We ran HSE06 on a (112̄0)-oriented Hf₄ZnAlN₂ surface in P6̄m2 (8.0 Å thick layer) and found that its E_vac − EF is 3.13 eV.

We ran HSE06 on a (010)-oriented Ti₅Nb surface in Amm2 (9.8 Å thick layer) and found that its E_vac − EF is 3.34 eV.

We ran PBEsol on the (100) surface of RhPt in P4/nmm (10.9 Å film) and found that its E_vac − EF is 5.02 eV.

When a (001)-oriented Pd₂Al surface in I4/mmm (14.8 Å thick layer) is calculated with r²SCAN, the E_vac − EF is 4.71 eV.

When a (001)-oriented RuZnO₄ surface in P2/c (5.0 Å thick layer) is calculated with LDA, the E_vac − EF is 6.05 eV.

When a (110)-oriented Sc₄FeGa₃ surface in P4/mmm (11.3 Å thick layer) is calculated with r2SCAN+rVV10, the E_vac − EF is 3.96 eV.

When a (010)-oriented CrIr₅ surface in Cmmm (17.0 Å thick layer) is calculated with HSE06 (remark: doubtful), the E_vac − EF is 5.42 eV.

When the (101) surface of Sc3Rh2Al in P4/mmm (12.3 Å film) is calculated with HSE06, the E_vac − EF is 3.46 eV.